Compound; Symmetry; System; expt.; Functional; Valence band maximum below the vacuum level [eV]
alpha-stannous sulfide; Pnma, orthorhombic; (010) facet, film thickness 10.1 Å; SnS (Pnma): ionisation energy = 4.71 eV (single crystal, 300 K, XPS); DFT (PBE); 5.11
wurtzite InP; P63mc; (10-10) surface, 10.7 Å film; InP (F-43m): ionisation energy = 5.7 eV (photoemission threshold); DFT-LDA; 5.28